Computed values

Q: What does r²SCAN give for Sc3Zn2Al4 (No. 12)?
A: The bare Drude plasma energy is 4.26 eV, the unscreened plasma energy (minimum over polarisation directions) is 3.98 eV, the lowest plasmon excitation energy is 14.58 eV, the solar absorptance of an opaque sample is 45 %, the visible light transmittance of a 10 nm film is 30 % and the spectral extent of optical hyperbolicity is 0.00 eV.

Q: What does HSE06 give for Li2Mn(SO4)2·2H2O (No. 14)?
A: The calculated direct gap Eg^dir is 6.17 eV.

Q: What does r²SCAN give for Ti6MnFe5 (No. 71)?
A: The net spin moment is 0.00 Bohr magnetons per atom.

Task: estimate the r2SCAN shifted to the HSE06 gap result for K3Dy2YO6 (No. 12).
Answer: refractive index n for 589 nm light polarised normal to (001) 1.78, refractive index na at 589 nm 1.85 and real part of the refractive index for E ∥ b at 589 nm 1.85

Q: What does r²SCAN give for ordered La2Sn0.5Ge0.5 (No. 11)?
A: The largest local spin moment inside an integration sphere is 0.23 μB.

Q: What does r²SCAN give for MgGa2Sn (No. 123)?
A: The EFG Vzz (Mg) is -0.12 ×10²¹ V/m², the quadrupole asymmetry parameter for magnesium is 0.00, the Mg quadrupolar coupling constant CQ (absolute value) is 0.562 MHz, the max. NQR freq. (Mg) is 0.169 MHz, the EFG Vzz (Ga) is 2.43 ×10²¹ V/m² and the quadrupole asymmetry parameter for gallium is 0.47.

Q: What does r²SCAN give for Dion–Jacobson CsNdTa2O7 (No. 123)?
A: The n(Cs 5p) per atom summed over filled states is 6.0, the Cs 5p-band center vs. VBM (occupied states) is -6.31 eV, the n(Nd 5d) per atom summed over filled states is 1.1, the Nd 5d-band center vs. VBM (occupied states) is -2.95 eV, the n(Ta 5d) per atom summed over filled states is 2.4 and the Ta 5d-band center vs. VBM (occupied states) is -3.84 eV.

Task: estimate the r²SCAN result for LaIn2Ge2 (P-3m1).
Answer: ⟨q_Bader⟩(La) 1.50 e, ⟨q_Bader⟩(In) 0.29 e and ⟨q_Bader⟩(Ge) -1.04 e

Q: What does r²SCAN give for Na3LiFeH6 (No. 166)?
A: The avg. Bader vol. (Na) is 10.8 Å^3, the avg. Bader vol. (Li) is 3.5 Å^3, the avg. Bader vol. (Fe) is 11.9 Å^3 and the avg. Bader vol. (H) is 13.2 Å^3.

Task: estimate the r²SCAN result for LaMgRhIn3 (No. 51).
Answer: V/N 22.8 A^3/atom

Task: estimate the r2SCAN+rVV10 result for Cs4CeY3S8 (No. 166).
Answer: n(S 3p) per atom summed over filled states 4.9 and S 3p-band center vs. VBM (occupied states) -3.26 eV

Task: estimate the r²SCAN result for Sc6Ru5Sb (No. 71).
Answer: Sc-3d N(EF) per eV per Sc atom 0.24, Ru-4d N(EF) per eV per Ru atom 0.25, Sb-5s N(EF) per eV per Sb atom 0.018 and Sb-5p N(EF) per eV per Sb atom 0.25

Task: estimate the r²SCAN result for Ca2PtGe2Si (No. 69).
Answer: dNN(Pt–Si) 2.31 Å, dNN(Ge–Si) 2.38 Å and dNN(Ca–Ge) 3.21 Å

Q: What does r²SCAN give for Na2PbRhF8 (No. 10)?
A: The effective mass of holes in the b direction is 1.1 m_0, the mh* (2° from a) is 7.7 m_0 and the mh* (2° from c*) is 29 m_0.

Q: What does r2SCAN+rVV10 shifted to the HSE06 gap give for C5H10Ag2N4S2 (No. 13)?
A: The n(0) is 1.85, the ε_inf is 3.41, the refractive index at 589 nm is 1.89, the static electronic birefringence is 0.333, the double refraction for 589 nm light is 0.372 and the Abbe coefficient is 27.

Q: What does r2SCAN+rVV10 give for Ag3SF6 (No. 36)?
A: The single-crystal elastic constant C44 is 1.5 GPa, the single-crystal elastic constant C55 is 16.8 GPa and the single-crystal elastic constant C66 is 11.5 GPa.